1. Ge–H cleavage of GeH(GeH$_{3}$)F-H by HF$_{2}$⁻ (germanium cluster model, aqueous), 1 M etchant, +3 explicit H2O, direct reaction, no adduct formed: LC-ωPBE-D3(BJ)/SMD//B3LYP-D4 (remark: this method missed its lab check) G(reactant complex) − G(separated reactants) at 25 °C 22.8 kJ/mol, Gibbs energy of the transition state relative to the separated reactants (Ge-F forms, Ge-O forms, Ge-H breaks and 2 H transfers, 25 °C) 128.8 kJ/mol, G(product complex) − G(separated reactants) at 25 °C 3.1 kJ/mol